Computed values

| crystal | space group | method | remark | mixing enthalpy with respect to Fd-3m ZnGa2O4 and Fd-3m ZnSc2O4 [meV atom⁻¹] |
|---|---|---|---|---|
| Zn2ScGa3O8 | R-3m, #166 | HSEsol | doubtful: it includes the strain energy of another functional's geometry | 24.43 |